Calculated properties

Formula; System; Functional; Remark; Result
amorphous SiO2 film surface with an areal OH density of 4.1/nm²; "bis(1-dimethylamino-2-propoxo)copper adsorbed on a full inhibitor layer of (dimethylamino)trimethylsilane (bound by SiMe3(NMe2) + H* → SiC3H9* + C2H7N; 2.8 per nm²), lateral cell area 1.45 nm², under 10 Pa of gas"; transition-state theory on rev-vdW-DF2//r²SCAN+rVV10; "not checked against measurements; crowded by its periodic images; one patch of a glass that a learned potential made; the slab has a lower form; with estimated vibrations"; log10 of the equilibrium fractional coverage of the molecular (non-dissociated) precursor state at 250 °C, ignoring its reactions -10.1
amorphous HfO2 film surface with an areal OH density of 6.7/nm²; reaction O-H* + Y(MeCp)3 → O-Y(MeCp)2* + MeCpH (Y(MeCp)3 = tris(methylcyclopentadienyl)yttrium), lateral cell area 1.19 nm², under 10 Pa of gas; transition-state theory on optB88-vdW//r²SCAN+rVV10; "r2SCAN+rVV10 missed its lab check on sticking probabilities; a lower path may exist; crowded by its periodic images; one patch of a glass that a learned potential made"; "common logarithm of the net per-site reaction rate in s⁻¹ at 150 °C, competition from other reactions ignored 4.2; common logarithm of the net per-site reaction rate in s⁻¹ at 250 °C, competition from other reactions ignored 4.1; common logarithm of the net per-site reaction rate in s⁻¹ at 350 °C, competition from other reactions ignored 4.1; common logarithm of the net per-site reaction rate in s⁻¹ at 450 °C, competition from other reactions ignored 4.0"